{"compound": "a-InGaZnO (In:Ga:Zn = 3:1:2)", "system": "O atom (neighbours Zn at 1.95 Å (which has 4 O), In at 2.04 Å (5 O), In at 2.08 Å (5 O); 3.53 Å from the defect) at an O vacancy holding one H (charge -1; as H on metal; the missing O was bonded to 1 In, 1 Ga and 2 Zn; nearest metals Zn at 1.9 Å, Ga at 1.9 Å, Zn at 2.4 Å, In at 3.2 Å and Ga at 3.4 Å)", "method": "LAK ΔSCF on r2SCAN geometries", "remark": "not checked against measurements; a learned potential made the glass; it may ionize in a larger cell; metals trap two of the electrons, and in HSE06 such forms are almost never as stable as charge +1; without the cell's charged background, about 0.2 eV higher per unit of positive charge", "O 1s chemical shift in binding energy, referenced to the average of all O sites in the defect-free film [eV]": -0.51}
{"compound": "SiO2-covered 4H-SiC(11-20)", "system": "O atom (bonded to 2 Si at 1.60 Å with an angle of 139°; 4.9 Å into the amorphous SiO2 from the interface) in a stack", "method": "HSE06 ΔSCF", "remark": "atoms' shifts narrowly missed their lab check; one small model of the interface", "O 1s binding energy shift relative to the average inside the amorphous SiO2 [eV]": 0.18}
{"compound": "amorphous InGaZnO4", "system": "O atom (of a hydroxyl; neighbours Ga at 1.89 Å (which has 4 O), Ga at 1.92 Å (4 O); H at 1.003 Å; 1.0 Å from the defect) at interstitial H (charge -1; as a hydroxyl; nearest metals Ga at 2.3 Å, In at 2.4 Å, Ga at 2.4 Å, Ga at 2.6 Å and In at 3.0 Å)", "method": "LAK ΔSCF on r2SCAN geometries", "remark": "a learned potential made the glass; metals trap two of the electrons, and in HSE06 such forms are almost never as stable as charge +1; includes a lasting rearrangement of the glass; without the cell's charged background, about 0.2 eV higher per unit of positive charge", "O 1s chemical shift in binding energy, referenced to the average of all O sites in the defect-free film [eV]": 1.74}
{"compound": "amorphous InGaZn4O7 with an amorphous Al2O3 overlayer", "system": "O atom (bonded to 1 H at 0.96 Å and 2 Al at 1.79 to 1.81 Å; bonded to the added H; 4.3 Å into the amorphous Al2O3 from the interface) at an O vacancy with added 2 H (charge +2; 1.4 Å into the amorphous Al2O3 from the interface) in a stack", "method": "PBEsol ΔSCF on HSE06 geometries", "remark": "atoms' shifts narrowly missed their lab check; one small model of the interface; includes a wider rearrangement of the stack; includes this model's interface dipole", "O 1s binding energy shift relative to the average inside the defect-free amorphous InGaZn4O7 [eV]": 2.20, "ΔE_init(O 1s) relative to the mean binding energy inside defect-free a-InGaZn4O7 [eV]": 0.27, "O 1s final-state shift, referenced to the mean peak position in the interior of the pristine amorphous InGaZn4O7 [eV]": 1.93}
{"compound": "Cl-covered Si(100)-p(2×1) with all dimers doubly occupied (one Cl per dimer Si)", "system": "O atom (in C2HF3O2; bonded to C, and to Si of the surface) of reacted CF3COOH (inserted into a surface Si-Si bond), adsorbate coverage of 0.85 per nm²", "method": "HSE06 ΔSCF on r2SCAN+rVV10 geometries", "remark": "not checked against measurements; other products may be lower", "ΔBE(O 1s) vs. O bonded to C in CF3COOH(g) [eV]": -1.85}
{"compound": "metal-insulator-metal stack of monoclinic (010) HfO2 with (001) TiN electrodes", "system": "O atom (bonded to 1 Hf at 1.94 Å, 1 Ti at 2.00 Å and 1 Y at 2.10 Å; bonded to the added Y; 1.9 Å into the monoclinic HfO2(010) from the electrode's outer plane) at Y on Hf's site (2.8 Å into the monoclinic HfO2(010) from the electrode's outer plane) in a stack", "method": "PBEsol ΔSCF on r2SCAN geometries", "remark": "atoms' shifts narrowly missed their lab check; one small model of the interface; the stack has a lower, rebuilt form; the shift's zero is unsure by a few tenths of an eV", "O 1s core-level binding-energy shift ΔE_B from the mean peak position 3 to 5.5 Å from the metal in monoclinic HfO2(010) with the defect absent [eV]": -0.83, "initial-state term of ΔE_B(O 1s) relative to the mean E_B at 3–5.5 Å from the metal in defect-free monoclinic HfO2(010) [eV]": -0.64, "core-hole screening contribution to the O 1s BE shift, referenced to the average over sites 3–5.5 Å from the metal in defect-free m-HfO2(010) [eV]": -0.19}
{"compound": "Al2O3/In0.5Ga0.5As(001) with the substrate ending in a cation plane", "system": "O atom (bonded to 3 Al at 1.76 to 1.95 Å; 5.8 Å into the amorphous Al2O3 from the interface) in a stack", "method": "HSE06 ΔSCF", "remark": "atoms' shifts narrowly missed their lab check; one small model of the interface; the alloy is an ordered stand-in", "O 1s binding energy shift relative to the average inside the amorphous Al2O3 [eV]": -0.07}
{"compound": "a-InGaZnO (In:Ga:Zn = 3:1:1)", "system": "O atom (of a hydroxyl; neighbours In at 2.20 Å (which has 6 O), In at 2.24 Å (6 O); H at 0.970 Å; 0.97 Å from the defect) at interstitial H (charge -1; as a hydroxyl; nearest metals In at 2.6 Å, In at 2.6 Å, In at 3.2 Å, Ga at 3.3 Å and Zn at 3.7 Å)", "method": "LAK ΔSCF on r2SCAN geometries", "remark": "a learned potential made the glass; metals trap two of the electrons, and in HSE06 such forms are almost never as stable as charge +1; without the cell's charged background, about 0.2 eV higher per unit of positive charge", "O 1s chemical shift in binding energy, referenced to the average of all O sites in the defect-free film [eV]": 1.63}
{"compound": "a-Al2O3/bixbyite In2O3(001)", "system": "O atom (bonded to 3 Al at 1.78 to 1.92 Å; 2.0 Å into the amorphous Al2O3 from the interface) in a stack", "method": "HSE06 ΔSCF", "remark": "atoms' shifts narrowly missed their lab check; one small model of the interface; includes this model's interface dipole", "core-level O 1s binding-energy shift (relative to the mean line inside the bixbyite In2O3) [eV]": 0.86}
{"compound": "hydroxyl-terminated α-Al2O3(0001) at a bridging OH coverage of 15.3 nm⁻²", "system": "O atom (in H2HfO2; bonded to H and Hf; one of 2 alike) of the adsorbed product of the step O-H* + O-Hf(OH)3* → (O)2Hf(OH)2* + H2O (earlier: HfCl4 binds at O-H and loses Cl as HCl, then H2O replaces the grafted group's Cl with OH, releasing HCl (three times)), adsorbate coverage of 0.73 per nm²", "method": "r2SCAN ΔSCF on r2SCAN+rVV10 geometries", "remark": "not checked against measurements; the product may have lower forms", "O 1s binding energy shift relative to O bonded to 2 H in gas-phase H2O [eV]": -4.48, "O 1s BE shift, initial-state part (reference: O bonded to 2 H in gas-phase H2O) [eV]": -1.87, "O 1s final-state shift (screening part only) vs. O bonded to 2 H in H2O(g) [eV]": -2.61}
{"compound": "amorphous Ga-Zn oxide (Ga:Zn = 1:2)", "system": "O atom (neighbours Ga at 1.81 Å (which has 4 O), Zn at 1.91 Å (4 O), Zn at 1.93 Å (4 O); 3.76 Å from the defect) at an O vacancy (charge 0; the missing O was bonded to 2 Ga and 1 Zn; nearest metals Ga at 1.6 Å, Ga at 1.6 Å, Zn at 2.9 Å, Zn at 3.4 Å and Zn at 3.4 Å)", "method": "r2SCAN ΔSCF", "remark": "not checked against measurements; a learned potential made the glass; includes a lasting rearrangement of the glass", "O 1s chemical shift in binding energy, referenced to the average of all O sites in the defect-free film [eV]": 0.14}
{"compound": "a-InGaO (In:Ga = 3:1)", "system": "O atom (neighbours In at 2.02 Å (which has 6 O), In at 2.04 Å (5 O), In at 2.06 Å (4 O); 2.4 Å from the defect) at interstitial H (charge -1; as H on metal; nearest metals In at 1.9 Å, In at 2.0 Å, In at 3.2 Å, In at 3.4 Å and In at 3.5 Å)", "method": "r2SCAN ΔSCF", "remark": "not checked against measurements; a learned potential made the glass; usually not the lowest form at this charge; without the cell's charged background, about 0.2 eV higher per unit of positive charge", "O 1s chemical shift in binding energy, referenced to the average of all O sites in the defect-free film [eV]": -0.64}